Simulation summary

We ran rVV10 on InGa5Te3Se3 (space group Cm, #8) (ε = +2% along [010], all other strain components zero) (remark: without LO-TO splitting) and found that its highest-frequency Γ mode without LO–TO splitting is 264 1/cm.
We ran PET-OMat-S (machine-learned potential) on HfNi2Si2 (space group I4/mmm) (remark: without LO-TO splitting) and found that its highest-frequency Γ mode without LO–TO splitting is 504 1/cm.
When Mg2ZrTi (space group P4mm) is calculated with PET-OMAD-S (machine-learned potential) (remark: without LO-TO splitting), the highest-frequency Γ mode without LO–TO splitting is 247 1/cm.
When Ca3Sb2S4Te2 (space group R-3m, #166) (biaxially strained by +0.75% in the (0001) plane) is calculated with HSE06+D3(BJ) (remark: without LO-TO splitting), the highest-frequency Γ mode without LO–TO splitting is 327 1/cm.
When ordered In0.5Ga0.5PO4 (space group C2, #5) is calculated with PBE0 (remark: without LO-TO splitting), the highest-frequency Γ mode without LO–TO splitting is 1195 1/cm.
We ran HSE12s on intermetallic Ca2Ag2Al (space group Immm, #71) (remark: without LO-TO splitting) and found that its highest-frequency Γ mode without LO–TO splitting is 244 1/cm.
We ran PET-OMat-S (machine-learned potential) on MnPd2In (space group Fm-3m) (at 5 GPa) (remark: without LO-TO splitting) and found that its highest-frequency Γ mode without LO–TO splitting is 190 1/cm.
We ran PET-OMAD-S (machine-learned potential) on intermetallic Ir3Pb2Al (space group P4/mmm, #123) (remark: without LO-TO splitting) and found that its highest-frequency Γ mode without LO–TO splitting is 339 1/cm.
We ran DFT (PBEsol) on intermetallic Mo2Ag2Cu (space group I4mm, #107) (pressure: 4 GPa) (remark: without LO-TO splitting) and found that its highest-frequency Γ mode without LO–TO splitting is 239 1/cm.
We ran PET-MAD-S 1.6 (machine-learned potential) on MgTi3C (space group Pm-3m) (remark: without LO-TO splitting) and found that its highest-frequency Γ mode without LO–TO splitting is 598 1/cm.
We ran HSE06 hybrid DFT on intermetallic MgInAl (space group Imma, #74) (remark: without LO-TO splitting) and found that its highest-frequency Γ mode without LO–TO splitting is 383 1/cm.
When In6GaAs3Sb4 (space group Cm, #8) (pressure: 4 GPa) is calculated with r2SCAN meta-GGA (remark: without LO-TO splitting), the highest-frequency Γ mode without LO–TO splitting is 255 1/cm.